Calculated properties

crystal, case, theory, remark, result
(100) germanium with a 2×1 dimer reconstruction and every dimer atom singly H-terminated, "etch step (*Ge)GeI3 → *GeI + GeI2(g) (GeI2 leaving; once the site has reacted with 2 HI), periodic slab with a lateral area of 1.28 nm²", HSE06-D3(BJ)//r²SCAN+rVV10, "its k-points omit Γ, so the gap may be too wide", "calculated gap of the thin slab with its surface states (before the step) 1.50 eV; highest occupied level of the slab (before the step, relative to vacuum) -5.63 eV; lowest unoccupied level of the slab (before the step, relative to vacuum) -4.14 eV"
β-Si3N4(0001) with 6.0 NH2 and 6.0 NH per nm², "reaction Al-N-H* + AlMe3 → Al-N-AlMe2* + CH4 (next cycle's ligand exchange; following N-H* + AlMe3 → N-AlMe2* + CH4 and then N-AlMe2* + NH3 → N-AlMe(NH2)* + CH4 and then N-AlMe(NH2)* + NH3 → N-Al(NH2)2* + CH4; the grafted Al is bonded to one N and two NH2 of the surface), 1.50 nm² cell", HSE06-D3(BJ)//r²SCAN+rVV10, -, "calculated gap of the thin slab with its surface states (before the step) 4.17 eV; highest occupied level of the slab (before the step, relative to vacuum) -5.02 eV; lowest unoccupied level of the slab (before the step, relative to vacuum) -0.85 eV"
(100) silicon with a 2×1 dimer reconstruction and every dimer atom singly H-terminated, "etch step (*Si)2(*SiH)SiH + F2(g) → (*Si)2SiHF + *SiHF (F2 breaking the Si-Si dimer bond; biaxially strained by -2%), periodic slab with a lateral area of 1.14 nm²", HSE06-D3(BJ)//r²SCAN+rVV10, "its k-points omit Γ, so the gap may be too wide; the molecule's second half may instead land elsewhere or escape", calculated gap of the thin slab with its surface states (with the products adsorbed) 2.07 eV
Si(001) 2x1 (rest of the surface covered with H), "reaction F* + H* → HF(g) (recombinative desorption) at facing atoms of two dimer rows (Ge-F and Ge-H), periodic cell with a 2.36 nm² cross section", HSE06-D3(BJ)//r²SCAN+rVV10, "a state with two lone dangling bonds may have a lower, spin-polarized form; its k-points omit Γ, so the gap may be too wide", "calculated gap of the thin slab with its surface states (after the step, with any gaseous product gone) 1.38 eV; highest occupied level of the slab (after the step, with any gaseous product gone, relative to vacuum) -5.30 eV; lowest unoccupied level of the slab (after the step, with any gaseous product gone, relative to vacuum) -3.91 eV"